First-principles data

monoclinic ordered Zn0.2Cd0.2Hg0.6S0.4Te0.6 (space group No. 6); SG4; energy of mixing ΔE_mix (reference states: Cd2Hg3S2Te3 and Zn2Hg3S2Te3, both in space group R3m): -1.631 meV atom⁻¹